Simulation summary

crystal; case; method; remark; 0 K thermochemical limit for the reaction [eV]
gas-phase dissociative ionization e⁻ + In(CH2SiMe3)Cl2 → InCl2 + CH2SiMe3⁺ (rearranged) + 2 e⁻; -; B2GP-PLYP-D3(BJ)//ωB97X-D3(BJ); not checked against measurements; 9.24
dissociative electron attachment to gas-phase CF3CH2OH yielding H⁻ and OCH2CF3; parent molecule: 2,2,2-trifluoroethanol; B2GP-PLYP-D3(BJ)//ωB97X-D3(BJ); not checked against measurements; 3.93